At the HSE06-D3(BJ)//r2SCAN+rVV10 level, the reaction Cl* + Hf(MeCp)2Me(OMe) → Me* + Hf(MeCp)2Cl(OMe) (Hf(MeCp)2Me(OMe) = methoxo(methyl)bis(methylcyclopentadienyl)hafnium) on (101) face of α-cristobalite (SiO2) bearing 4.9 chlorine atoms per square nanometer (supercell area of 1.63 nm²) (remark: r2SCAN+rVV10 missed its lab check on barriers; a higher saddle may lie on the way) shows a ΔE‡ (from the adsorbed state) of 1.09 eV and an ETS relative to the separated reactants of 0.34 eV.
At the ωB97M-V//r2SCAN+rVV10 level, the reaction MoH(C5H5)2* + H2 → MoH2(C5H5)* + CpH on β-Si3N4(0001) with 6.0 OH and 6.0 NH per nm², carrying the product of O-H* + MoCp2H2 → O-MoH(C5H5)2* + H2 (supercell area of 1.50 nm²) (remark: not checked against measurements; the slab has a lower form) shows a ΔE‡ (from the adsorbed state) of 2.68 eV, an ETS relative to the separated reactants of 2.60 eV and a reaction energy including product desorption, relative to the separated reactants of 1.60 eV.